r2SCAN run on low-density amorphous InGaZnO4 (5.24 g/cm³), O atom (neighbours Ga at 1.90 Å (which has 4 O), Ga at 1.93 Å (5 O), In at 2.06 Å (4 O); 2.32 Å from the defect) at an O vacancy (charge +2; the missing O was bonded to 1 In, 1 Ga and 1 Zn; nearest metals Ga at 2.1 Å, In at 2.4 Å, Zn at 2.4 Å, Zn at 2.8 Å and In at 3.2 Å) (remark: not checked against measurements; a learned potential made the glass; without the cell's charged background, about 0.2 eV higher per unit of positive charge; with the core hole its sign may differ) finished: O 1s XPS binding energy shift (initial-state approximation) referenced to the mean of all O sites in the defect-free film = 0.51 eV, change in the atom's initial-state O 1s binding energy on introducing the defect = 0.96 eV
transition-state theory on HSE06-D3(BJ)//r²SCAN+rVV10 run on amorphous SiO2 with 4.1×10¹⁴ OH/cm², reaction O-H* + MoCl5 → O-MoCl4* + HCl at a full inhibitor layer of tris(dimethylamino)(methyl)silane (bound by SiMe(NMe2)3 + H* → SiC5H15N2* + C2H7N; 1.4 per nm²), less one molecule per cell,, 1.45 nm² cell, gas at 10 Pa (remark: not checked against measurements; one patch of a glass that a learned potential made; the slab has a lower form; with estimated vibrations) finished: log10 of the net turnover frequency in s⁻¹ at 250 °C, neglecting competing reactions = 3.7, log10 of the net turnover frequency in s⁻¹ at 400 °C, neglecting competing reactions = 2.7, log10 of the net turnover frequency in s⁻¹ at 550 °C, neglecting competing reactions = 2.0